First-principles data

a Ga vacancy near the interface of pseudomorphic Al0.25Ga0.75N on GaN(0001), 1.0 Å into the GaN from interface 1, the Ga face, (0001), of GaN against Al0.25Ga0.75N, at a site bonded to 4 N by HSE06 (remark: one site in one model; this method missed its lab check) => defect level above the GaN VBM for a change of charge from 0 to -1 with atoms frozen in the initial-state geometry 1.85 eV, E_relax after vertical transition (0 → -1) 0.47 eV, defect level above the GaN VBM for a change of charge from -1 to 0 with atoms frozen in the initial-state geometry 0.89 eV, E_relax after vertical transition (-1 → 0) 0.49 eV, ΔQ (0/-1) 1.7 amu^½ Å
interstitial O in the near-interface region of the Al2SiO5/GaN(0001) system, 3.1 Å into the amorphous Al2SiO5 from interface 2, the N face, (000-1), of GaN against Al2SiO5, bonded to 1 Al + 1 O at charge +1, bonded to 1 Al + 1 Si at charge -2 by HSE06 (remark: one site in one model; this method missed its lab check; includes rebonding) => defect level above the GaN VBM for a change of charge from +1 to 0 with atoms frozen in the initial-state geometry 2.42 eV, E_relax after vertical transition (+1 → 0) 2.14 eV, ΔQ (+1/0) 7.8 amu^½ Å
interstitial H in the near-interface region of the HfO2/GaN(0001) system, in a-HfO2, 4.6 Å from interface 2 with the N face (000-1) of GaN, relaxed with 1 O bond(s) at charge +1 and 3 Hf bond(s) at charge -1 by HSE06 (remark: one site in one model; one charge is only metastable; the H stays a proton, with its electrons on the stack's own atoms; not converged with the cell's size; this method missed its lab check; includes rebonding) => defect level above the GaN VBM for a change of charge from 0 to +1 with atoms frozen in the initial-state geometry 2.22 eV, E_relax after vertical transition (0 → +1) 1.52 eV, ΔQ (+1/0) 6.3 amu^½ Å
Ga vacancy near the SiO2/GaN interface, polar faces, 5.9 Å into GaN from interface 1, Ga-polarity (0001) face of GaN touching SiO2, 4 bonds to N by HSE06 (remark: one site in one model; the defect moves or rebonds away from this site; not converged with the cell's size; an unsure charge correction; this method missed its lab check; includes rebonding) => defect level above the GaN VBM for a change of charge from +3 to +2 with atoms frozen in the initial-state geometry 2.16 eV, E_relax after vertical transition (+3 → +2) 1.32 eV, defect level above the GaN VBM for a change of charge from +2 to +3 with atoms frozen in the initial-state geometry -0.30 eV, E_relax after vertical transition (+2 → +3) 1.14 eV, ΔQ (+3/+2) 14.0 amu^½ Å